Calculated properties

monoclinic beryllium diphosphide (space group P2_1/c), under biaxial strain of -0.5% in the (010) plane / HSE06 hybrid DFT / theoretical band-gap energy: 1.7 eV